Calculated properties

| Formula | Case | Theory | Remark | Result |
|---|---|---|---|---|
| gaseous Si(iBu)F3 | name: trifluoro(isobutyl)silane | r²SCAN-D4//ωB97X-D3(BJ) | this method's mean absolute error is over its lab check's limit; the ion is at best metastable; a dipole-bound anion wouldn't show in this basis | adiabatic electron affinity -0.68 eV |
| gaseous CH3OCHF | - | ωB97M-V//ωB97X-D3(BJ) | not checked against measurements | electron affinity (adiabatic, anion rearranged) 2.99 eV |
| gaseous SiH(NsBu2) | name: (di-sec-butylamido)hydridosilicon | r²SCAN-D4//ωB97X-D3(BJ) | not checked against measurements; more diffuse functions might bind the anion more | adiabatic electron affinity 0.34 eV; vertical photodetachment energy of the anion 0.44 eV |
| gaseous C6F5 | name: pentafluorophenyl radical | B2GP-PLYP-D3(BJ)//ωB97X-D3(BJ) | - | adiabatic electron affinity 3.21 eV |